According to ωB97M-V/SMD//B3LYP-D4, the cleavage of the Si–Br bond in Si(SiH3)3–Br (a cluster model of halogen-etched silicon) by H3PO4 in aqueous solution (extra explicit waters: 3, etchant: 1 M, mechanism: associative) (remark: this method missed its lab check) has a relative electronic energy of transition state 2 (Si-Br scission and H transfer, separated reactants as zero) of -49.4 kJ mol⁻¹.
According to DD-r²SCAN, Fe on Zn's site in ZnTe (space group F-43m) (net spin 4 μB at charge 0 and 3 μB at charge -1) (remark: such values missed their lab check) has a classical (Franck-Condon) emission energy for radiative electron capture at charge 0 of 0.50 eV, a vertical optical ionization energy, electron to the conduction band, initial charge state -1 of 0.78 eV, a vertical emission energy for radiative hole capture at charge state -1 of 1.71 eV and a vertical photoionisation energy for hole release from charge state 0 of 1.99 eV.